DFT results

gas-phase reaction SiH3(NHiPr) → SiH4 + HN=CMe2 / transition-state theory on ωB97M(2)//PBE0-D3(BJ) (remark: not checked against measurements) / log10 of the high-pressure rate constant in s⁻¹ (200 °C): -21.4 / log10 of the high-pressure rate constant in s⁻¹ (300 °C): -15.4 / log10 of the high-pressure rate constant in s⁻¹ (400 °C): -11.1